Simulation summary

Calculations on an O vacancy with added N (charge -1; 6.8 Å into the amorphous In3GaZn2O8 from the interface; nearest its centre are N at 0.0 Å, In at 2.1 Å and In at 2.1 Å) in a stack of Al₂O₃ on In₃GaZn₂O₈ (both amorphous) with PBEsol on HSE06 geometries (remark: atoms' shifts narrowly missed their lab check; one small model of the interface; includes a wider rearrangement of the stack) yield a defect-induced chemical shift of the oxygen 1s binding energy (initial state, one atom, lower-valued of 2 environments at 3.1 Å from the defect centre) of -0.13 eV, an initial-state contribution to the defect-induced O 1s binding-energy shift ΔEB of an individual atom 3.1 Å from the defect center (algebraically higher of 2 distinct shifts at that distance) of -0.07 eV, an initial-state O 1s binding energy shift due to the defect, for a single atom 3.2 Å from the defect centre of -0.25 eV, a defect-induced chemical shift of the oxygen 1s binding energy (initial state, one atom, lower-valued of 2 environments at 3.3 Å from the defect centre) of -0.15 eV, a defect-induced ΔEB(O 1s) (initial state, averaged over 2 atoms 3.3 Å from the defect center, higher of 2 distinct values there) of 0.04 eV and an initial-state Zn 2p binding energy shift due to the defect, for a single atom 3.3 Å from the defect centre of -0.08 eV.

Calculations on silver at an interstitial site (Agᵢ) in ceria (CeO₂) (space group Fm3̄m, cubic) with DFT (r2SCAN) (remark: this charge state isn't settled) yield a net atomic charge of Ag from Bader analysis, defect charge state +3 of 0.97 e.

Calculations on CO₂ on defective single-layer MoS₂ (unsupported), with 1 in 16 S sites of the top S layer vacant (non-dissociative adsorption, θ = 0.72 nm⁻²) with RPBE-D3//r2SCAN+rVV10 (remark: not checked against measurements) yield an adsorbate binding energy Eb (more negative = stronger binding) of -0.21 eV.

Calculations on the formation of CH₂CHCH₂* and H* from CH₃CHCH₂* on the Al/Co-terminated CoAl(110) slab with AlCl preadsorbed at a surface density of 6.6 nm⁻² (slab cell with a surface area of 0.91 nm²) with r2SCAN+rVV10//rev-vdW-DF2 (remark: the same calculation in rev-vdW-DF2 missed its lab check on clean surfaces' barriers; an adsorbed state may be short-lived; the layer rearranges into a higher form than its reference, and a lower one may exist; the slab's lower magnetic state isn't used) yield an activation energy of the reverse reaction from the separately adsorbed products of 0.75 eV.